(010) MoMn surface (Cmmm, No. 65), 12.7 Å film
functional: PBEsol
mean nearest-neighbor separation: 2.542 Å
separation of the film's two opposite outermost atomic planes: 10.59 Å
shortest interatomic distance: 2.518 Å

(100) Sc5InN6 surface (C2/m, No. 12), 4.8 Å film
functional: PBEsol
mean nearest-neighbor separation: 2.199 Å
separation of the film's two opposite outermost atomic planes: 3.205 Å
shortest interatomic distance: 2.156 Å

(100) t-HfO2 surface, 5.3 Å film
functional: LDA
mean nearest-neighbor separation: 2.071 Å
separation of the film's two opposite outermost atomic planes: 3.577 Å
shortest interatomic distance: 2.020 Å

CoNiAl2 (P21), (100) surface, 9.1 Å film
functional: PBEsol
mean nearest-neighbor separation: 2.368 Å
separation of the film's two opposite outermost atomic planes: 7.575 Å
shortest interatomic distance: 2.320 Å

Bi3SbSe3Te3 (Pm), sheet, 2 layers
functional: PBE+D3(BJ)
mean nearest-neighbor separation: 2.933 Å
vertical height h between the lowest and highest atoms: 17.32 Å
average interlayer distance d: 9.837 Å

(100) CrNi3 surface (I4/mmm, No. 139), 5.2 Å film
functional: PBEsol
remark: not the ground state
mean nearest-neighbor separation: 2.408 Å
separation of the film's two opposite outermost atomic planes: 3.479 Å
shortest interatomic distance: 2.390 Å

Ge2SSe (P2_1/m, No. 11), free-standing 2D crystal, 4 layers
functional: rev-vdW-DF2
mean nearest-neighbor separation: 2.489 Å
vertical height h between the lowest and highest atoms: 18.54 Å
average interlayer distance d: 5.326 Å

CrCo2 (I4/mmm), (110) surface, 10.4 Å film
functional: PBEsol
remark: doubtful
mean nearest-neighbor separation: 2.387 Å
separation of the film's two opposite outermost atomic planes: 8.503 Å
shortest interatomic distance: 2.360 Å

(111) W surface (Im-3m, No. 229), 4.6 Å film
functional: PBE
mean nearest-neighbor separation: 2.502 Å
separation of the film's two opposite outermost atomic planes: 3.163 Å
shortest interatomic distance: 2.443 Å

(11-20) YCoO3 surface (R-3c, No. 167), 10.7 Å film
functional: PBEsol
mean nearest-neighbor separation: 1.938 Å
separation of the film's two opposite outermost atomic planes: 9.931 Å
shortest interatomic distance: 1.827 Å

(111) fcc Au surface, 12.0 Å film
functional: PBE
mean nearest-neighbor separation: 2.924 Å
separation of the film's two opposite outermost atomic planes: 9.557 Å
shortest interatomic distance: 2.914 Å

(100) LiAuO surface (I4/mmm, No. 139), 4.6 Å film
functional: PBE
mean nearest-neighbor separation: 1.942 Å
separation of the film's two opposite outermost atomic planes: 2.892 Å
shortest interatomic distance: 1.507 Å

(0001) MgNi4S6 surface (R-3, No. 148), 5.3 Å film
functional: PBEsol
mean nearest-neighbor separation: 2.254 Å
separation of the film's two opposite outermost atomic planes: 4.439 Å
shortest interatomic distance: 2.219 Å

Nb2W3S5Se5 (Cm), sheet, 2 layers
functional: PBE+D3(BJ)
mean nearest-neighbor separation: 2.465 Å
vertical height h between the lowest and highest atoms: 9.662 Å
average interlayer distance d: 6.127 Å

(110) CuZnO2 surface (Pmma, No. 51), 6.0 Å film
functional: PBEsol
mean nearest-neighbor separation: 1.885 Å
separation of the film's two opposite outermost atomic planes: 4.031 Å
shortest interatomic distance: 1.826 Å

(11-20) Si2CGe surface (P3m1, No. 156), 6.9 Å film
functional: PBE
mean nearest-neighbor separation: 2.000 Å
separation of the film's two opposite outermost atomic planes: 6.826 Å
shortest interatomic distance: 1.827 Å